First-principles data

Within harmonic transition-state theory on RPBE//rev-vdW-DF2, the reaction N2H4* → 2 NH2* on Mo(110) precovered with 2.9 (CH3)3CN per nm² (1.75 nm² cell) (remark: any barrier to entering the layer is left out) is found to have a log10 γ (reaction probability per gas-phase collision with the surface, no blocking by the layer, 300 °C) of -7.9.
Al(CH3)3* → Al(CH3)2* + CH3* on Rh(211) with 7.5 CH3/nm² preadsorbed (A = 1.07 nm²) was studied in harmonic transition-state theory on optB88-vdW//rev-vdW-DF2 (remark: the same calculation in rev-vdW-DF2 missed its lab check on clean surfaces' barriers; the layer rearranges into a higher form than its reference, and a lower one may exist; may be too fast, as any rise to the separated fragments isn't counted), where its log10 γ (reaction probability per gas-phase collision with the surface, no blocking by the layer, 300 °C) equals -13.5.
the surface reaction Ru(acac)2(CO)2* -> Ru(acac)(CO)2* + acac* on the (0001) surface of Ru precovered with 5.0 O per nm² (1.59 nm² cell, acac: acetylacetonate) was studied in harmonic transition-state theory on RPBE//rev-vdW-DF2 (remark: a lower path may have been missed; any barrier to entering the layer is left out; DFT didn't follow the whole path; may be too fast, as any rise to the separated fragments isn't counted), where its log10 γ (reaction probability per gas-phase collision with the surface, no blocking by the layer, 300 °C) equals -21.9.
the reaction Ir(EtCp)(cod)* → Ir(EtCp)* + cod* on Ir(111) precovered with 3.7 NH per nm² (1.61 nm² cell, cod: 1,5-cyclooctadiene) was studied in harmonic transition-state theory on RPBE//rev-vdW-DF2 (remark: the layer has a lower arrangement that the search missed; the search may have missed a lower arrangement of the layer; only an estimate, as no saddle converged; may be too fast, as any rise to the separated fragments isn't counted; DFT didn't follow the whole path), where its log10 γ (reaction probability per gas-phase collision with the surface, no blocking by the layer, 300 °C) equals -35.6.